Computed values

Calculations on CaAuLi [Imm2] (at 6 GPa) with r2SCAN yield a lattice constant a of 4.340 Å, a unit cell dimension b of 7.217 Å, a unit-cell edge length c of 7.497 Å, a theoretical density of 6.901 g/cc, an average nearest-neighbour interatomic distance of 2.706 Å and a minimum first-shell distance around Li of 2.537 Å.

With HSE06, we obtain for AuTlBr4 [C2/m] a calculated band gap E_g of 1.5 eV.

Calculations on Cd5Se4Te [R-3m] with HSE06 yield a cell volume per atom of 24 Å³/atom.

With PBEsol, we obtain for Zn5Ag [P4/mmm] (on the lattice of Au5Ag) a calculated band gap E_g of 0.0 eV.

Calculations on NbMoN [P4/nmm] (-2% biaxial strain in the (001) plane) with vdW-DF3-opt2 yield a calculated band gap E_g of 0.0 eV.

Calculations on MgHgS2 [P-4m2] (-3% uniaxial strain along [100]) with r2SCAN (remark: without LO-TO splitting) yield an ω_max(Γ) of 351 1/cm.

Calculations on CrNi2 [Cmcm] (on the lattice of WNi2) with PBEsol yield an electronic density of states near the Fermi level (within about 0.2 eV) of 0.969 states/eV per atom.

With HSE06, we obtain for Zr3C2 [C2/m] a calculated band gap E_g of 0.0 eV.

With rSCAN, we obtain for ZrPt2Cu [I4/mmm] (remark: doubtful: it includes the strain energy of another functional's geometry) a formation energy per atom of -0.9 eV per atom.

With r2SCAN, we obtain for Rb4HCl2Br [P2/m] an average nearest-neighbor distance at the 6-coordinate Rb site of 3.307 Å.

With r2SCAN, we obtain for K2MoF5 [P4/mmm] (remark: not the ground state; doubtful: two programs disagree under PBEsol) a largest atomic spin magnetic moment of 1.927 μB.

Calculations on RbMoTeO6 [P312] with OFR2 yield a formation energy per atom of -1.6 eV per atom.

Calculations on Mg2ScCu [F-43m] with PBEsol (remark: without LO-TO splitting) yield an ω_max(Γ) of 295 1/cm.

Calculations on Rb2MgICl3 [Immm] with r²SCAN+D3(BJ)-ATM yield an average high-frequency dielectric constant of 2.608 and a long-wavelength index of refraction (isotropic average) of 1.615.

With HSE06, we obtain for Ta4Mn [I4/m] a cell volume per atom of 17 Å³/atom.

Experiment gives unstrained FeB (Pnma) a band gap of 0 eV (a metal, no gap). Calculations on FeB [P-6m2] (+2.25% biaxial strain in the (11-20) plane, other dimensions held) with MS-PBEl yield a calculated band gap E_g of 0.0 eV.